Calculated properties

Sn2Si3Ge3 (space group P21), 2 + 2 superlattice / DFT-PBE / V/N: 25.2 Å³ per atom
PbBr2 (lead dibromide), freestanding sheet, two layers, parallel, Br over Br / HSE06@PBE / calculated energy band gap: 3.52 eV
rhombohedral ZnHgHf2O6 (space group R32, No. 155), 1 + 1 superlattice / DFT-PBEsol / hole effective mass mh* harmonically averaged over directions: 1.381 m_e
trigonal ZnHgSTe (space group P3m1, No. 156) / PET-OMat-S (machine-learned potential) / isotropic shear modulus μ (Hill approximation): 17.15 GPa / E_Hill: 45.65 GPa / elastic constant C11: 68.87 GPa / elastic constant C12: 34.90 GPa / elastic constant C13: 27.26 GPa / elastic constant C33: 89.03 GPa
NbS2, sheet / DFT (LDA) (remark: doubtful: it includes the strain energy of another functional's geometry) / enthalpy of formation: -1.18 eV/atom
ZrCl (zirconium(I) chloride), freestanding sheet, two layers, turned 180°, Cl over Cl / DFT (LDA) / interlayer binding energy of the bilayer: 0.113 J m⁻²
monoclinic AlInPBr (space group Pm, No. 6), 2 + 2 superlattice / PBE+D3 / hole effective mass mh* harmonically averaged over directions: 0.644 m_e
cubic ScRu3C (space group Pm-3m, No. 221) / MS2 (remark: doubtful) / electronic DOS in a window of about ±0.4 eV centered on the Fermi energy: 0.519 states/eV per atom
tetragonal Zn2SSe (space group P-4m2, No. 115) / LAK (remark: doubtful: it includes the strain energy of another functional's geometry) / enthalpy of formation: -0.99 eV/atom
Ti2Te2P, freestanding sheet, two layers, parallel, Te over P / DFT (LDA) / WF: 5.19 eV
trigonal Zn2SeTe (space group P3m1, No. 156) / DFT-r2SCAN / calculated energy band gap: 1.07 eV; vs observed: ZnSe0.5Te0.5 (alloy, F-43m): band gap = 2.3 eV
HfTiTa2Nb2C6 (space group P3m1), 2 + 2 superlattice / revPBE / calculated energy band gap: 0.00 eV